In3 Mg2 Rh1 (R$\bar{3}$m) was studied in PBEsol, where its stiffness matrix element C33 equals 162.7 GPa, its stiffness matrix element C44 equals 40.79 GPa, its maximum zone-centre phonon frequency ω$_{max}$ of the modelled cell equals 255.9 cm⁻¹, its Poisson's ratio (Voigt–Reuss–Hill average) equals 0.344, its speed of sound (longitudinal, polycrystalline) equals 4.085 km s⁻¹ and its polycrystalline shear wave velocity equals 1.992 km s⁻¹.